Within B3LYP-D4/C-PCM, the reaction intermediate for cleavage of the Zn–Se bond in Zn(OH)(H2O)2-SeH (ZnSe cluster model) by HCl in aqueous solution (3 further explicit waters, etchant at 1 mol/L, its parts already together, a path on which the metal first binds the new group; at this point: with the bond whole and a new group other than water on the metal) is found to have an interatomic distance r(Zn-Se) for the bond to the departing group of 2.416 Å, a new-bond length d(Zn–Cl) of 2.290 Å and a ∠(new ligand–central atom–leaving group) of 128 degrees.